Computed values

We ran r2SCAN meta-GGA on Co on Si's site in NiSi (Pnma) (remark: not checked against measurements) and found that its formation energy relative to that of Co's most stable site (extreme Ni-rich limit, where a native defect costs no energy) is 0.20 eV, its formation energy relative to that of Co's most stable site (extreme Si-rich limit, where a native defect costs no energy) is 4.41 eV and its formation energy relative to that of Co's most stable site (chemical potentials midway between their two extremes) is 2.31 eV.

When Co on Si's site in TiSi2 (Fddd) (with a the shortest axis and c the longest) is calculated with r2SCAN meta-GGA (remark: not checked against measurements; it's magnetic in only some functionals), the formation energy relative to that of Co's most stable site (extreme Ti-rich limit, where a native defect costs no energy) is 0.00 eV, the formation energy relative to that of Co's most stable site (extreme Si-rich limit, where a native defect costs no energy) is 4.04 eV and the formation energy relative to that of Co's most stable site (chemical potentials midway between their two extremes) is 1.30 eV.